* ordered Sc0.5Ga0.5N (space group C2/m): DFT (LDA) calculated minimum vertical band gap 1.325 eV
* rock-salt zinc monoxide (space group Fm-3m): revPBE calculated minimum vertical band gap 1.892 eV; vs lab value: ZnO (P63mc): band gap 3.3 eV (298 K)
* Al3PAs2 (space group P3m1), (0001) plane strained biaxially by +1%: PBE+D3(BJ) calculated minimum vertical band gap 2.066 eV
* LiCuO (space group Cmcm): GW (G0W0@LDA) calculated minimum vertical band gap 2.227 eV